Calculated properties

Mg at the Σ11 (332) symmetric tilt boundary about [1$\bar{1}$0] in fcc Al, 0.89 solute atoms per nm² by r2SCAN (remark: this method missed its lab check) => segregation energy from its most stable site in bulk Al (negative if bound) (most stable site) -0.25 eV